compound, space group, system, functional, result, experiment
copper zinc silicon selenide (Cu2ZnSiSe4), "Pmn21, #31", electron carriers, r2SCAN with spin–orbit coupling, Seebeck coefficient at 600 K (doping 1e+18 per cm³) -341 μV/K; Seebeck coefficient at 600 K (doping 1e+19 per cm³) -162 μV/K; Seebeck coefficient at 600 K (doping 1e+20 per cm³) -77 μV/K, -
CrYLaN4, "P21/m, #11", hole-type charge carriers, r2SCAN with spin–orbit coupling, Seebeck coefficient at 600 K (doping 1e+18 per cm³) 689 μV/K; Seebeck coefficient at 600 K (doping 1e+19 per cm³) 491 μV/K; Seebeck coefficient at 600 K (doping 1e+20 per cm³) 294 μV/K; Seebeck coefficient at 600 K (doping 1e+21 per cm³) 108 μV/K, -
MoMg2O4, "P4122, #91", -, r2SCAN+U, nearest neighbours (Mg–O) 1.99 Å; nearest neighbours (Mo–O) 1.99 Å, -
monoclinic Cu2SiS3, Cc, -, r²SCAN, band edge's slope at 300 K (valence edge at a fixed lattice) -0.02 meV/K; band edge's zero point shift (valence edge at a fixed lattice) 24 meV; band edge's shift at 300 K (valence edge at a fixed lattice) 14 meV, -
CuInTe2, Pmn21, -, r2SCAN+rVV10, mean phonon frequency 114 cm-1; Debye temperature of the mean phonon frequency 219 K; widest phonon gap 7 cm-1; zero point energy 21.2 meV/atom; isochoric specific heat at 298 K 0.223 J/(g K), CuInTe2 (I-42d): Debye temperature 191.4 K (low-temperature limit)
Ni(C2H8N2)(C2O4), "C2/m, #12", -, r2SCAN+rVV10 and HSE06, static permittivity 4, -
Zr3O3N2, "Cmcm, #63", hole-type charge carriers, HSE06 with spin–orbit coupling, Seebeck coefficient at 900 K (doping 1e+18 per cm³) 815 μV/K; Seebeck coefficient at 900 K (doping 1e+19 per cm³) 617 μV/K; Seebeck coefficient at 900 K (doping 1e+20 per cm³) 419 μV/K; Seebeck coefficient at 900 K (doping 1e+21 per cm³) 227 μV/K, -
wurtzite-derived MoZn3N4, -, hole-type charge carriers, HSE06 with spin–orbit coupling, Seebeck coefficient at 300 K (doping 1e+18 per cm³) 530 μV/K; Seebeck coefficient at 300 K (doping 1e+19 per cm³) 334 μV/K; Seebeck coefficient at 300 K (doping 1e+20 per cm³) 155 μV/K; Seebeck coefficient at 300 K (doping 1e+21 per cm³) 72 μV/K, -